DFT results

Pt2CuIn4(10-11) surface (R-3m, rhombohedral), thickness t = 11.0 Å | PBEsol | density of states within about 0.2 eV of the Fermi energy: 0.403 states/eV per atom